DFT results

crystal; space group; case; method; calculated E_g [eV]
SrIn2SnO6; R-3, No. 148; +1% isotropic strain within the (0001) plane; MS1; 2.73